Simulation summary

| Formula | Method | Remark | Result |
|---|---|---|---|
| Hf(HN(CH3)2)(N(CH3)2)3(NH2) adsorbed on Hf/N-terminated HfN(100) | r²SCAN+rVV10//rev-vdW-DF2 | the same calculation in rev-vdW-DF2 missed its lab check; the program warned about an electronic state | formation energy taking Hf(s), CH4(g), NH3(g) and H2(g) as the reference states 1.25 eV |
| N(CH3)2 adsorbed on Si-terminated CoSi2(111) | rev-vdW-DF2 | this method missed its lab check | energy of formation from CH4(g), NH3(g) and H2(g) 0.95 eV |
| CH2N adsorbed on the Rh(111) surface | r²SCAN+rVV10//rev-vdW-DF2 | the same calculation in rev-vdW-DF2 missed its lab check; the slab's lower magnetic state isn't used | energy of formation from CH4(g), NH3(g) and H2(g) 1.09 eV |
| CH3CH(CH3)O adsorbed on Al-terminated γ-TiAl(110) | optB88-vdW//rev-vdW-DF2 | the same calculation in rev-vdW-DF2 missed its lab check | energy of formation from CH4(g), H2O(g) and H2(g) 0.47 eV |